entrance-channel complex of the gas-phase Pt(CH₂CHCH₂)₂ + Ga(CH₃)₃ → Pt(CH₂CHCH₂)(CH₃) + Ga(CH₂CHCH₂)(CH₃)₂ exchange reaction, multiplicity = 1 by ωB97X-D3(BJ) => d(Ga–C) for the bond formed by the reaction 3.34 angstrom, Mayer bond order of the Ga–C bond formed in the reaction 0.03